Calculated properties

According to r2SCAN, the (20-25) symmetric tilt boundary about the [1-210] axis in hexagonal close-packed Os (remark: not checked against measurements) has a work of cleaving the perfect crystal on the boundary's planes of 7.85 J/m².
At the r2SCAN level, the Σ99(771)[1-10] symmetric tilt GB in fcc Au (remark: not checked against measurements) shows a work of cleaving the perfect crystal on the boundary's planes of 2.14 J/m².
According to r2SCAN, the (30-32) twin boundary in WC-type TaN (remark: not checked against measurements) has a work of cleaving the perfect crystal on the boundary's planes of 6.39 J/m².
According to r2SCAN, the Σ83 (119)[1-10] symmetric tilt grain boundary in fluorite CoSi2 (remark: not checked against measurements) has a work of cleaving the perfect crystal on the boundary's planes of 5.07 J/m².
According to r2SCAN, the Σ17(223)[1-10] STGB in diamond-cubic Si (remark: not checked against measurements) has a work of cleaving the perfect crystal on the boundary's planes of 3.04 J/m².
At the r2SCAN level, the symmetric [010] tilt grain boundary on the (501) plane in beta-tin (remark: not checked against measurements) shows a work of cleaving the perfect crystal on the boundary's planes of 0.93 J/m².
According to r2SCAN, the Σ7 (321) twin boundary in B20 CoSi (remark: not checked against measurements) has a work of cleaving the perfect crystal on the boundary's planes of 4.64 J/m².
According to r2SCAN, a (21-32) twin in hexagonal close-packed titanium (remark: not checked against measurements) has a work of cleaving the perfect crystal on the boundary's planes of 4.21 J/m².
At the r2SCAN level, the (110) TB in β-Ga2O3 (remark: not checked against measurements) shows a work of cleaving the perfect crystal on the boundary's planes of 3.48 J/m².
According to r2SCAN, the (11-24) twin grain boundary in WC-structured WC (remark: not checked against measurements) has a work of cleaving the perfect crystal on the boundary's planes of 9.94 J/m².
According to r2SCAN, the Σ41 (540)[001] symmetric tilt grain boundary in fcc Ag (remark: not checked against measurements) has a work of cleaving the perfect crystal on the boundary's planes of 2.18 J/m².
According to r2SCAN, the (312) twin boundary of MnP-structured NiSi (remark: not checked against measurements) has a work of cleaving the perfect crystal on the boundary's planes of 4.03 J/m².
According to r2SCAN, the [010] symmetric tilt grain boundary with (305) boundary plane in C11b WSi2 (remark: not checked against measurements) has a work of cleaving the perfect crystal on the boundary's planes of 5.62 J/m².
At the r2SCAN level, the Σ51 (551)[1-10] symmetric tilt grain boundary in rock-salt MgO (remark: not checked against measurements) shows a work of cleaving the perfect crystal on the boundary's planes of 6.08 J/m².